Calculated properties

compound & space group & functional & result \\
\hline
Sc$_3$TiMnP$_5$ & P$\bar{6}$m2 & r2SCAN+rVV10 & mass density 3.80 g cm⁻³; energy relative to the most stable decomposition products 34 meV/atom; cohesive energy (E$_{coh}$) 5.25 eV/atom; density of states at the Fermi level 0.27 per eV per atom \\
Sr$_2$SbF & Cmce & r2SCAN & mass density 4.33 g cm⁻³; energy relative to the most stable decomposition products 102 meV/atom; cohesive energy (E$_{coh}$) 4.05 eV/atom \\